Calculated properties

When the (100) face of Ni2SnU2 (No. 127) (6.7 Å thick layer) is calculated with r2SCAN (remark: doubtful: this method may have relaxed the cell to another structure than the given one), the density of states within about 0.2 eV of the Fermi level is 1.149 states/eV per atom, the spin polarisation near the Fermi level is 38.75 % and the largest spin moment on one atom is 2.463 μB.

When v_Ni^{0} (site 1 of 2) in CoCuNi2 (No. 119) (supercell size: 36 atoms, reference: pure elements) is calculated with PBEsol, the formation energy is 1.63 eV.

When a (10-10) surface slab of As2In2Mg (roughly 10 angstroms thick, using the ordered phase's crystallographic axes, outermost indium atoms replaced by thallium) is calculated with HSE03, the density of states within about 0.2 eV of the Fermi level is 0.526 states/eV per atom.

When the (101) face of In2PdSn4Sr2 (No. 139) (5.7 Å thick layer) is calculated with r2SCAN+D3(BJ)-ATM, the density of states within about 0.2 eV of the Fermi level is 0.340 states/eV per atom.